TaAl3 (space group I4/mmm, No. 139), D0₂₂, [101] uniaxial-stress tension (transverse and shear stresses zero) | r²SCAN | ΔV/V0 at 15% tensile strain 9.0 % | ΔV/V0 at 17.5% tensile strain 10.0 % | ΔV/V0 at 20% tensile strain 10.4 %
amorphous In-Ga-Zn oxide (In:Ga:Zn = 1:2:1), O atom (bonded to 3 Ga; 3.88 Å from the defect) at an O vacancy holding two H (charge +2; as one H on metal and a hydroxyl; the missing O was bonded to 2 In, 1 Ga and 1 Zn; nearest metals Zn at 2.0 Å, In at 2.2 Å, In at 2.3 Å, Ga at 2.5 Å and In at 3.4 Å) | HSE06 on r2SCAN geometries (remark: such values missed their lab check; a learned potential made the glass) | ¹⁷O QCC (C_Q) 4.50 MHz
tetragonal GeO2, Ge-site Ru (Ru(Ge)), charge 0, spin 1, about D2h symmetry, nucleus: O with 3 Ge at 1.88 to 1.91 Å, 3.93 Å from the atom with the most spin, mean of 8 alike | DD-PBE0 on HSE06 geometries | ¹⁷O Fermi contact term -0.89 MHz | uniaxial hyperfine constant b of the oxygen-17 nucleus (A∥ = a + 2b) -0.39 MHz | quadrupolar coupling constant χ of oxygen-17 7.99 MHz | Voronoi spin population of the atom 0.003 electrons
clean Ge(100)-p(2×2) surface with asymmetric dimers, Ta atom (in C8H24N4Ta; bonded to 4 N, and to Ge of the surface) of reacted Ta(NMe2)5 (split into C8H24N4Ta (on Ge) and C2H6N (on Ge)), surface coverage 0.78 nm⁻² | r2SCAN ΔSCF on r2SCAN+rVV10 geometries (remark: not checked against measurements; other products may be lower; less sure, as electrons probably drifted into a level that the hole pulls down; less sure for a transition metal in a compound) | core-level Ta 4f7/2 binding-energy shift relative to Ta bonded to 5 N in gaseous Ta(NMe2)5 0.02 eV | final-state (screening) part of the Ta 4f7/2 shift (relative to Ta bonded to 5 N in gaseous Ta(NMe2)5) -1.63 eV